According to r²SCAN+rVV10 and r²SCAN, Ag2HgSI2 (space group Cmc21) has a frequency of the strongest Raman-active phonon of 286 cm⁻¹, a Raman peak area percent (strongest line) of 48, an absolute Raman scattering efficiency of the strongest line of 2200 ×10⁻⁹ per cm per sr, a Raman scattering efficiency integrated over the whole spectrum of 4600 ×10⁻⁹ per cm per sr and an average electronic dielectric constant of 5.51.

According to DFT-r2SCAN, BaSr2MgSi2O8 (space group P-3m1) has a pressure coefficient dω/dp of the highest optical phonon of 5.7 cm-1/GPa, a γi of the highest-frequency mode of 0.62, a minimum phonon Gruneisen parameter with a low-frequency cutoff of 50 cm-1 of 0.36 and a B0 of 110 GPa.

According to HSE06 + SOC, conduction electrons in monoclinic YInS3 (space group P2_1/m) has a (S²σ/τ)_max at room temperature of 5.0 ×10¹⁰ W/(m K² s), a (S²σ/τ)_max at T = 600 K of 14 ×10¹⁰ W/(m K² s) and a (S²σ/τ)_max at T = 900 K of 25 ×10¹⁰ W/(m K² s).

At the r²SCAN+U level, ferropseudobrookite (iron dititanate) shows a specific heat at constant volume at 298 K of 0.649 J/(g K).

At the HSE06 + SOC level, p-type carriers in triclinic K2GeSe3 (space group P-1) shows a thermopower S with 1e+18 carriers/cm³ at room temperature of 634 μV/K, a thermopower S with 1e+19 carriers/cm³ at room temperature of 436 μV/K, a thermopower S with 1e+20 carriers/cm³ at room temperature of 242 μV/K and a thermopower S with 1e+21 carriers/cm³ at room temperature of 78 μV/K.

According to r²SCAN + SOC, CsAu(NH3) (space group C2/c) (remark: The undoped crystal's own electrons and holes change the coefficient by 10 μV/K or more up to 10¹⁸ per cm³ at 900 K, and the second set's often at heavier doping and lower temperature too. Those values hang on the gap, and on giving electrons and holes the same relaxation time. r2SCAN usually makes a gap too narrow. HSE06 gives these bands a gap of 1.08 eV) has a Seebeck coefficient along the maximum-conductivity direction at zero doping and T = 600 K of 170 μV/K, a Seebeck coefficient along the maximum-conductivity direction at zero doping and T = 900 K of 77 μV/K, a Seebeck coeff. (intrinsic, 2nd most conductive direction, 600 K) of -127 μV/K, a Seebeck coeff. (intrinsic, 2nd most conductive direction, 900 K) of -152 μV/K, a 600 K undoped thermopower along the axis of third-highest σ of -1005 μV/K and a 900 K undoped thermopower along the axis of third-highest σ of -642 μV/K.

At the r²SCAN + SOC level, conduction electrons in wurtz-kesterite Li2ZnSnSe4 shows a thermopower S with 1e+18 carriers/cm³ at 600 K of -535 μV/K, a thermopower S with 1e+19 carriers/cm³ at 600 K of -346 μV/K, a thermopower S with 1e+20 carriers/cm³ at 600 K of -203 μV/K and a thermopower S with 1e+21 carriers/cm³ at 600 K of -96 μV/K.

According to DFT-r2SCAN, tetragonal Zn3WN4 (space group I-42m) has a linear strain along a (%) per 1% increase in volume of 0.33 and a percent c-axis strain at 1% volumetric strain of 0.33.

According to DFT-r2SCAN, tetragonal Ti8AlC4 (space group I4/m) has a SC gap of 0.030 meV, a λL of 85 nm, a SC coherence length (ξ) of 1300 nm, an electronic specific heat coefficient γ including electron-phonon enhancement of 24 mJ/(K² mol of formula units), an electronic density of states N(EF) for both spin directions of 0.59 per eV per atom and a free-carrier plasma frequency of 2.7 eV.

At the DFT-r2SCAN level, ErBi2O4I (space group P4/mmm) shows a 1D u_rms(Er) at 298 K of 0.077 angstrom, a 1D u_rms(Bi) at 298 K of 0.075 angstrom, a 1D u_rms(O) at 298 K of 0.085 angstrom and a 1D u_rms(I) at 298 K of 0.114 angstrom.

According to r²SCAN + SOC, conduction electrons in double perovskite Sr2YSbO6 has a thermopower S with 1e+18 carriers/cm³ at 600 K of -529 μV/K, a thermopower S with 1e+19 carriers/cm³ at 600 K of -337 μV/K, a thermopower S with 1e+20 carriers/cm³ at 600 K of -183 μV/K and a thermopower S with 1e+21 carriers/cm³ at 600 K of -83 μV/K.

At the DFT-r2SCAN level, tetragonal BeAl2S4 (space group I-42m) shows a 1D u_rms(Be) at 0 K of 0.069 angstrom, a 1D u_rms(Al) at 0 K of 0.051 angstrom and a 1D u_rms(S) at 0 K of 0.051 angstrom.